According to DFT (r2SCAN), tetragonal Cu3Ga5Ru (I-4m2, No. 119) (constrained to the RuCu3Al5 lattice) has a mean density of states in a window of roughly ±0.2 eV centred on E_F of 0.434 states/eV per atom.
At the hybrid DFT (HSE06) level, pyrite-type N2Si (uniaxial strain ε = -2.4% along [001]) shows a ρ of 4.389 g/cm³, a mean nearest-neighbor separation of 1.580 Å, a shortest N–neighbor distance in the first coordination shell of 1.449 Å, a maximum first-shell N–neighbour separation r_max of 1.449 Å and a mean transverse strain ε_trans of 0.387 %.
At the DFT (LDA) level, trigonal Mo4Ti5 (P-3m1, No. 164) (biaxially strained by +2.4% in the (10-10) plane) shows a mean density of states in a window of roughly ±0.2 eV centred on E_F of 1.252 states/eV per atom.
At the HLE16 level, KMnVF6 (P312) shows a computed energy gap of 0.49 eV.
According to MACE-MPA-0 (machine-learned potential), trigonal MoN3TiV (P3m1, No. 156) has a formation energy per atom of -0.99 eV atom⁻¹.
At the hybrid DFT (HSE06) level, Ge2Se5 (C2/m) shows a ρ of 4.724 g/cm³, a mean nearest-neighbor separation of 2.448 Å, a cell parameter a of 13.30 Å, a lattice parameter b of 3.755 Å, a unit-cell edge length c of 9.062 Å and a conventional unit cell angle β of 122.9 degrees.
At the DFT (PBEsol) level, monoclinic HfGeO4 (hafnium germanate) (Cm, No. 8) (remark: doubtful: two programs disagree under PBEsol) shows a formation energy per atom of -2.48 eV atom⁻¹.
According to hybrid DFT (HSE06), NaLiZnO2 (P3m1) (-3.6% uniaxial strain along [0001]) has a computed direct gap E_g,dir of 3.439 eV, a harmonic mean of the directional hole effective masses of 1.134 m0, a total energy per atom referenced to zero strain of 5.275 meV/atom and a stress along the uniaxial loading direction (positive for tension) of -4.083 GPa.
According to DFT (r2SCAN), cubic MgPo4Zn3 (P-43m, No. 215) has a harmonic mean of the directional hole effective masses of 0.087 m0.
At the DFT (r2SCAN) level, orthorhombic ClCuH2O (Pmma, No. 51) shows a B_0 of 41 GPa.
According to HISS, tetragonal AgAl2S4 (P-42m, No. 111) (under biaxial strain of +1.5% in the (001) plane, other dimensions fixed) has a mean density of states in a window of roughly ±0.2 eV centred on E_F of 0.535 states/eV per atom, a total energy per atom referenced to zero strain of 3.734 meV/atom and a ⟨σ_∥⟩ (tension positive) of 1.664 GPa.
At the PET-OMAD-S (machine-learned potential) level, Sc3RhPd2Ga3 (P-62m) shows a G_Hill of 43.39 GPa, an aggregate Young's modulus Y (VRH) of 115.4 GPa, a C11 of 189.1 GPa, a C12 of 95.23 GPa, a C13 of 95.30 GPa and a C33 of 112.1 GPa.